Formula; Case; Method; Remark; Result
(Ba, Nb)-codoped t-HfO2 (P42/nmc) with dopants on 6.25% and 12.5% of cation sites, respectively; unstressed, disorder represented by a single Hf26Nb4Ba2O64 quasirandom cell; r2SCAN+rVV10; the tetragonal cell is distorted, and is tetragonal only on average; volume per cation site 34.72 Å3
surface step WF6* + Zn* → WF5* + ZnF* on the (110) face of tungsten; -; harmonic transition-state theory on optB88-vdW//rev-vdW-DF2; "the same calculation in rev-vdW-DF2 missed its lab check on barriers; only an estimate, as no saddle converged; further bonds break past the saddle"; log₁₀(k_−1/s⁻¹), reverse step, per site with θ = 1 for each reacting adsorbate, T = 300 °C -2.7